DFT results

## amorphous mixed oxide of indium, gallium and zinc in the atomic proportions 2:3:1, Zn atom (bonded to 5 O; to 4 O without the defect; 2.40 Å from the defect) at interstitial H (charge -1; as a hydroxyl; nearest metals Zn at 2.4 Å, In at 2.5 Å, In at 2.5 Å, Ga at 2.7 Å and Ga at 2.7 Å)
LAK on r2SCAN geometries results
remark: such values missed their lab check; a learned potential made the glass; metals trap two of the electrons, and in HSE06 such forms are almost never as stable as charge +1
⁶⁷Zn NMR quadrupolar coupling parameter C_Q: 16.5 MHz

## gallium nitride, complex formed by lithium substituting for gallium and magnesium substituting for gallium, overall spin moment 2 μB when the defect charge is +1, 1 μB when it is 0
DFT (r2SCAN) results
remark: the same atoms are lower as another defect; the spin is unsure; from an extrapolated curve; such values missed their lab check
Franck–Condon relaxation energy in charge state +1 after a vertical transition from charge state 0: 0.68 eV
Huang–Rhys factor for lattice relaxation after the charge-state change 0 → +1, evaluated in charge state +1: 17